Computed values

At the LAK on r2SCAN+rVV10 geometries level, S-site-doped 2H-MoS2 (P63/mmc) with an atomic ratio N/(S + N) of 1.56% (5.8×10²⁰ cm⁻³) (periodically doped bulk layered solid, neutral dopants, cell held at the pristine r2SCAN+rVV10 size and shape, no spin-orbit interaction) (remark: not checked against measurements) shows a number of free holes per dopant of 1.